As on Ga's site next to Te on As's site in zinc-blende GaAs [F-43m] (charge 0, spin 1/2, about C3v symmetry) was studied in PBEsol on HSE06 geometries, where its spin population summed over all As atoms equals 0.72 electrons, its spin population summed over all Ga atoms equals 0.26 electrons and its spin population summed over all Te atoms equals 0.02 electrons.